DFT results

* MgCd3 [P6_3/mmc], gap: HSE06, wavelength: 365, period: 100, width: 30, height: 150: Meep, on r2SCAN polarization extinction ratio (PER) of the wire grid at 365 nm 25.9 dB, optical transmission through the wire-grid polarizer (WGP) at 365 nm 84 %
* Cu2SiSe3(0001) surface [P3_1]: r2SCAN+D4 (remark: may be polar) specific surface energy 0.57 J/m²
* B2 ScAg: phonons alone in r2SCAN, at 300 K electronic mean free path ℓ at room temperature calculated with r²SCAN 5.0 nm
* ZrTiN [Pmmn]: r2SCAN, quasi-harmonic to first order mean linear thermal expansion coefficient at room temperature from r2SCAN 6.4 10⁻⁶/K, r²SCAN mean coefficient of linear thermal expansion (CLTE) between 300 and 1000 K 7.38 10⁻⁶/K, mode-averaged Grüneisen parameter at room temperature calculated with the r²SCAN functional 1.22, r2SCAN thermal pressure coefficient at room temperature 2.89 MPa/K
* AlSbO3 [R-3]: r2SCAN+rVV10 net magnetic moment μ 0.00 μ_B/atom
* Sr2Au3Sb [Imm2]: r²SCAN average volume per atom 26.9 Å³/atom
* PaOI2 [R3m]: r2SCAN+rVV10 rigidity modulus 22 GPa, Young's modulus 56 GPa
* Fe7O4(PO4)4 [P-1]: r2SCAN+U compression modulus 149 GPa